{"compound": "low-density amorphous InGaZnO4 (5.53 g/cm³)", "system": "Ga atom (bonded to 4 O; 3.47 Å from the defect) at an O vacancy (charge 0; the missing O was bonded to 4 In; nearest metals In at 2.0 Å, In at 2.1 Å, In at 2.5 Å, In at 2.5 Å and Ga at 3.5 Å)", "method": "r2SCAN", "remark": "not checked against measurements; a learned potential made the glass; with the core hole its sign may differ", "initial-state Ga 1s core-level binding energy shift relative to the Ga average in the defect-free film [eV]": 0.19, "Ga 1s binding energy shift without final-state effects, relative to the same atom in the absence of the defect [eV]": 0.07}